formula	space group	system	functional	calculated band gap [eV]	measured
ZnBi	Pbca	-	revPBE+D3(BJ)	0.00	-
(110) aluminium arsenide surface	-	6.1 Å thick layer	vdW-DF-C09	0.31	bulk AlAs (zincblende, F-43m): band gap 2.15 eV (300 K, indirect)
(110) CsTlClI surface	#99	13.7 Å thick layer	HSE06@PBE	3.56	-
TeSe	#5	-	DFT-PBE	0.45	Se0.5Te0.5 (alloy, P3121): optical gap 0.75 eV (approximate, nominal composition, optical absorption)
CdMg₃SeTe₂S	#25	-	DFT-PBEsol	1.40	-
RuNiGaAl	P4mm	(110) surface, 4.2 Å film	DFT-PBE	0.00	-
TlBiSe2	R-3m	(11-20) surface, 10.8 Å film	HSE03	0.36	-
Ga₂TeS	-	nanosheet	DFT-PBE	0.94	-
yttrium(II) oxide	#225	-	DFT-PBE	0.00	-
(010) Mg₂CdZnO₄ surface	#38	16.0 Å thick layer	HSE06@PBE	2.52	-
(010) hafnium dioxide surface	#29	5.0 Å thick layer	HSE06@PBE	5.29	bulk HfO2 (phase not stated): band gap 5.93 eV
Sc₄AlN₅	#71	-	HSEsol	1.19	-